Calculated properties

Calculations on gaseous TePh2 (name: diphenyltellurium) with r2SCAN-D4//ωB97X-D3(BJ) (remark: not checked against measurements; the ion is at best metastable) yield an adiabatic electron affinity (AEA) of 0.19 eV and a first VDE of the corresponding monoanion of 1.51 eV.
With PBE0-D3(BJ)//ωB97X-D3(BJ), we obtain for gaseous MgCp2(OH2) (name: aquabis(cyclopentadienyl)magnesium) (remark: not checked against measurements; more diffuse functions might bind the anion more) an EA_ad (rearranged anion structure) of 0.22 eV and an E(neutral) − E(anion) at the rearranged anion geometry of 0.24 eV.
Calculations on gaseous Se(tBu)2 (name: bis(tert-butyl)selenium) with B2GP-PLYP-D3(BJ)//ωB97X-D3(BJ) (remark: not checked against measurements; the ion is at best metastable) yield an adiabatic electron affinity (optimised anion fragmented but still loosely held together) of -0.25 eV and a vertical photodetachment energy of the anion (loosely associated fragments) of 2.07 eV.
Calculations on gaseous BMe(tBu) (name: (tert-butyl)(methyl)boron) with ωB97M-V//ωB97X-D3(BJ) (remark: not checked against measurements) yield an adiabatic electron affinity (AEA) of 0.14 eV.
Calculations on gaseous Zr(NHMe)(NMe2)3 (name: tris(dimethylamido)(methylamido)zirconium) with B2GP-PLYP-D3(BJ)//ωB97X-D3(BJ) (remark: not checked against measurements; the ion is at best metastable) yield an adiabatic electron affinity (AEA) of -0.51 eV and a first VDE of the corresponding monoanion of 0.28 eV.
Calculations on gaseous BH(tBu)2 (name: bis(tert-butyl)borane) with CCSD(T)//ωB97X-D3(BJ) (remark: not checked against measurements; more diffuse functions might bind the anion more; the ion is at best metastable) yield an adiabatic electron affinity (AEA) of -0.22 eV and a first VDE of the corresponding monoanion of 0.12 eV.
With ωB97M-V//ωB97X-D3(BJ), we obtain for gaseous Cr(CO)6 (name: hexacarbonylchromium) an adiabatic electron affinity (AEA) of 0.30 eV.
Calculations on gaseous Ni(CO)3 (name: tricarbonylnickel) with CCSD(T)//ωB97X-D3(BJ) yield an adiabatic electron affinity (AEA) of 1.07 eV.
With ωB97M-V//ωB97X-D3(BJ), we obtain for gaseous SbCl2(py) (name: dichloro(pyridine)antimony) (remark: not checked against measurements) an adiabatic electron affinity (optimised anion fragmented but still loosely held together) of 1.90 eV.
Calculations on gaseous W(O)Et3 (name: triethyloxotungsten) with ωB97M-V//ωB97X-D3(BJ) (remark: not checked against measurements) yield an adiabatic electron affinity (AEA) of 0.92 eV.
With ωB97M-V//ωB97X-D3(BJ), we obtain for gaseous Ge(dmae)2 (name: bis(2-dimethylaminoethoxo)germanium) (remark: not checked against measurements; the ion is at best metastable) an EA_ad (rearranged anion structure) of -0.62 eV and an E(neutral) − E(anion) at the rearranged anion geometry of 0.69 eV.
With r2SCAN-D4//ωB97X-D3(BJ), we obtain for gaseous W(CO)4 (name: tetracarbonyltungsten) an adiabatic electron affinity (AEA) of 2.16 eV.